Simulation summary

Calculations on Lu6MnSn2 (P-62m) with DFT-r2SCAN yield a volume of 26.0 Å³ per atom.